Simulation summary

Compound	Symmetry	System	Method	Remark	Result
Co2FeSi	No. 225	Zn at the Fe position (Zn_Fe), 1/8 substitution	PBEsol+DMFT	-	largest screened d-shell local moment in the paramagnetic phase 2.491 μB; maximum equal-time d-shell moment 2.703 μB
CuSnSb	No. 216	Cd at the Cu position (Cd_Cu), 1/8 substitution	HSE06	doubtful: it includes the strain energy of another functional's geometry	substitution energy 0.5 eV
Mn2ZnGa	No. 123	-	BEEF-vdW	-	density of states within about 0.4 eV of the Fermi energy 0.602 states/eV per atom; spin polarization P close to the Fermi level -38.70 %; max. atomic spin moment m_s 2.830 μB
Cs3Ag2Cl3Br2(100) slab	No. 139	10.2 Å thick	HISS	-	electron affinity χ 2.2 eV